With DD-r2SCANH, we obtain for BeZnSe2 in Pmc21 a calculated minimum vertical band gap of 3.969 eV. With MACE-MPA-0 (machine-learned potential), we obtain for Li$_2$InAlS$_2$Se$_2$ in #1 a volume per atom of 23.4 Å³/atom. With PET-OMAD-S (machine-learned potential), we obtain for Pb$_4$MgS$_3$Se$_2$ in #107 (remark: without LO-TO splitting) a highest-frequency Γ mode without LO–TO splitting of 260 1/cm. With DD-r2SCANH+SOC, we obtain for MgCd$_2$WO$_6$ in #146 (strained +1.5% in shear between [0001] and [11$\bar{2}$0]) a calculated bandgap of 4.61 eV.